DFT results

Cd2Pb4Se3S3 in P1 by rMS-RPBEl (remark: doubtful) -> reciprocal of the direction-averaged inverse hole effective mass 0.333 m_0
PtTa2S2Se4 in P3m1 by r2SCAN+D3(BJ) -> formation energy from the elements -0.56 eV per atom
Cl4LiLu in I4_1/a, +1.2% biaxial strain in the (100) plane by r²SCAN -> volume per atom 22.0 Å3/atom
AuPdV in Pmmm, +1% uniaxial strain along [001] by r²SCAN -> density of states N(E) averaged over approximately E_F ± 0.2 eV 0.706 states/eV per atom, strain energy 0.882 meV per atom, uniaxial stress (+ tensile, − compressive) 1.882 GPa
PtRu2Zr3 in P4/mmm, +2% biaxial strain in the (001) plane by r²SCAN -> volume per atom 18.0 Å3/atom
CrFeH in Pmma, +0.75% biaxial strain in the (100) plane by PET-MAD-S 1.6 (machine-learned potential) -> strain energy 1.193 meV per atom, average of the two in-plane principal stresses (tension taken as positive) 3.325 GPa
Cu3Ti in Pmmn by r²SCAN -> D_calc 7.858 g/cm^3, mean nearest-neighbour distance 2.517 Å, cell parameter a 4.270 Å, unit-cell parameter b 5.385 Å, c lattice constant 4.383 Å, mean bond length between the Ti site and its 12 nearest neighbours 2.620 Å
Pd2AgSn in P4/mmm by PET-OMat-S (machine-learned potential) -> lowest zone-center optical phonon frequency (negative if imaginary) 82.55 cm-1
GeNi5Si in P4/mmm by PBEsol (remark: without LO-TO splitting) -> highest optical phonon frequency at Γ 417 cm-1
HgO6Ta2 in P4_2/mnm, +3% biaxial strain in the (001) plane by r²SCAN -> theoretical energy band gap 2.56 eV
MgPd3Y2 in P4/mmm by r²SCAN (remark: doubtful: the k-mesh, or the interpolation on it, may be too coarse) -> density of states N(E) averaged over approximately E_F ± 0.2 eV 0.442 states/eV per atom
C4Cu4Lu3Y in Fmm2 by r2SCAN+D3(BJ) -> theoretical energy band gap 0.00 eV
Al5Co4Mo in P4/mmm, -3% biaxial strain in the (100) plane by MACE-MPA-0 (machine-learned potential) -> volume per atom 11.9 Å3/atom
Bi2O7Ta2 in Fd-3m by PET-OMat-S (machine-learned potential) -> incompressibility 160 GPa
AlInPSb in P222_1 by PET-MAD-S 1.6 (machine-learned potential) -> shear modulus (VRH average) 28.41 GPa, Young's modulus E in the Hill approximation 73.22 GPa, Hill-averaged Poisson ratio 0.288, H_V (empirical estimate) 4.290 GPa, longitudinal acoustic velocity (polycrystalline average) 4.615 km/s, S-wave velocity of the polycrystalline material 2.516 km/s
HfZrW2C4 in P2/m by PBEsol -> formation energy from the elements -0.51 eV per atom